First-principles data

AlAs2Nb5 in I4/mcm
functional: r2SCAN
G: 103 GPa
Young modulus: 261 GPa
Poisson ratio: 0.27
D_calc: 7.99 g/cm3
K: 185 GPa
A_U: 0.08

La3N6Pa2Th in C2/m
functional: r2SCAN
5d-projected local density of states at the Fermi level per eV per lanthanum atom: 0.61
4f-projected local density of states at the Fermi level per eV per lanthanum atom: 0.082
6d-projected local density of states at the Fermi level per eV per thorium atom: 0.32
5f-projected local density of states at the Fermi level per eV per thorium atom: 0.12
6d-projected local density of states at the Fermi level per eV per protactinium atom: 0.14
5f-projected local density of states at the Fermi level per eV per protactinium atom: 0.64